DFT results

## In5GaAl2As8 (space group Amm2)
DFT (LDA) results
remark: doubtful: it includes the strain energy of another functional's geometry
energy of mixing ΔE_mix (reference states: In3AlAs4 and Ga3AlAs4, both in space group I-42m): 9.886 meV per atom